Computed values

r2SCAN run on GaZn2Ti5 [I4/mmm, No. 139] finished: CIE 1976 lightness = 79, redness (a*) = 0.00, color parameter b* = 4, C* (CIELAB color) = 4
r²SCAN+rVV10 run on Bi4InCa2 [I4/mmm, No. 139] finished: average Bader volume per Ca atom = 15.6 Å^3, average Bader volume per In atom = 27.6 Å^3, average Bader volume per Bi atom = 40.6 Å^3
r²SCAN shifted to the HSE06 gap run on calcium metagermanate wollastonite finished: n∞ = 1.69, optical permittivity ε_opt = 2.86, refractive index at 589 nm = 1.71, long-wavelength birefringence = 0.046, optical anisotropy Δn (589 nm) = 0.048, Abbe number (νd) = 50
r²SCAN+rVV10 run on In8Bi3 [C2/m] finished: calculated band gap including spin-orbit coupling = 0.00 eV
r2SCAN run on V5W4Al [P4/mmm] finished: average V Bader charge = 0.66 e, average W Bader charge = -0.83 e, average Al Bader charge = 0.02 e
r2SCAN run on Ag5RhY6 [Cmmm, No. 65] finished: reflectance at 450 nm = 34 %, reflectance at 550 nm = 40 %, reflectance at 633 nm = 50 %, reflectance at 650 nm = 52 %
r2SCAN run on SnGaPt6 [P4/mmm, No. 123] finished: unscreened free-carrier plasma energy ħω_p = 2.74 eV, smallest principal value of unscreened ħω_p = 2.67 eV, solar absorptance of an opaque sample = 41 %, T_vis of a 10 nm film = 10 %, ⟨ε2^inter⟩ (800–2500 nm) = 23
r2SCAN run on SrGdFe4C4 [P4/mmm] finished: barycentre of the filled part of the C 2p band referenced to the Fermi energy = -4.59 eV
r²SCAN+U run on MnLi4F7 [P-1, No. 2] finished: net spin moment = 0.00 μB/atom
r²SCAN+rVV10 shifted to the HSE06 gap run on HgB2C8N8 [P-3m1] finished: direct absorption onset at α = 1 μm⁻¹ = 6.99 eV, calculated absorption onset energy minus bandgap = 0.61 eV, direct absorption onset at α = 10 μm⁻¹ = 7.38 eV, direct optical absorption coefficient α at λ = 589 nm = 0.00 per μm, limiting efficiency of a 0.5-micrometre-thick solar cell based on the direct absorption spectrum = 0.0 %
r²SCAN+rVV10 run on Bi4AgPt3Ba2 [P-4m2, No. 115] finished: imaginary dielectric function ε2 (interband only) at 0.5 eV = 57, imaginary dielectric function ε2 (interband only) at 0.75 eV = 37, imaginary dielectric function ε2 (interband only) at 1 eV = 24, imaginary dielectric function ε2 (interband only) at 1.25 eV = 22, imaginary dielectric function ε2 (interband only) at 1.5 eV = 19, imaginary dielectric function ε2 (interband only) at 2 eV = 10
r2SCAN run on ZnNi9Cr2 [P4/mmm, No. 123] finished: rigidity modulus = 97.2 GPa, Young's modulus = 249 GPa, Poisson's ratio = 0.28, mass density = 8.80 g cm⁻³, bulk modulus under hydrostatic loading = 192 GPa, elastic anisotropy (universal index) = 0.97
r2SCAN run on Zn3Ru [I4/mmm, No. 139] finished: unscreened free-carrier plasma energy ħω_p = 3.37 eV, smallest principal value of unscreened ħω_p = 3.03 eV, lowest-energy plasmon = 15.49 eV, solar absorptance of an opaque sample = 49 %, T_vis of a 10 nm film = 26 %, width of the hyperbolic frequency range = 0.00 eV
r2SCAN run on Mo2Cr [P-3m1] finished: DOS at EF = 0.32 per eV per atom
r²SCAN+rVV10 run on ZnPbNaCl5 [C2/c, No. 15] finished: V/N = 25.6 A^3/atom
r²SCAN+rVV10 run on Rb2BaHgCl6 [P21/c] finished: electron occupation of the 4p subshell per rubidium atom = 6.0, occupied Rb 4p band center relative to the valence band maximum = -8.62 eV, electron occupation of the 5p subshell per barium atom = 6.0, occupied Ba 5p band center relative to the valence band maximum = -10.63 eV, electron occupation of the 5d subshell per mercury atom = 10, occupied Hg 5d band center relative to the valence band maximum = -4.81 eV
r2SCAN run on Sc2HfZr2 [Cmcm] finished: compression modulus = 75 GPa
r²SCAN+U run on WMn2MgO6 [P2_1/c, No. 14] finished: K/μ = 2.01, speed of longitudinal sound waves = 6.46 km s⁻¹, shear wave velocity = 3.53 km s⁻¹, average sound speed v_avg = 3.94 km s⁻¹, Debye temp. = 531 K, minimum lattice thermal conductivity = 1.5 W/mK
r2SCAN run on Co2Ni8Rh [C2/m] finished: Co atomic magnetic moment μ(Co) = 2.03 μ_B, Rh atomic magnetic moment μ(Rh) = 0.75 μ_B
r²SCAN+rVV10 run on RbC4O3SF9 [P2_1/c, No. 14] finished: average electron effective mass = 5.20 mₑ
r2SCAN run on Fr2Ba2C3O9 [I2_13, No. 199] finished: V/N = 17.9 A^3/atom
r²SCAN+rVV10 run on C10H8ClN [Pca2_1, No. 29] finished: electron occupation of the 2p subshell per carbon atom = 2.8, occupied C 2p band center relative to the valence band maximum = -4.65 eV, electron occupation of the 1s subshell per hydrogen atom = 0.7, occupied H 1s band center relative to the valence band maximum = -5.26 eV, electron occupation of the 2p subshell per nitrogen atom = 3.6, occupied N 2p band center relative to the valence band maximum = -3.18 eV
r2SCAN run on NbOF3 [P212121] finished: elastic stiffness C11 = 50.7 GPa, elastic stiffness C12 = 21.9 GPa, elastic stiffness C13 = 11.5 GPa, elastic stiffness C22 = 76.8 GPa, elastic stiffness C23 = 27.7 GPa, elastic stiffness C33 = 73.8 GPa
r2SCAN run on HfZr6In5 [P2/m] finished: electron occupation of the 5p subshell per indium atom = 2.3, barycentre of the filled part of the In 5p band referenced to the Fermi energy = -2.53 eV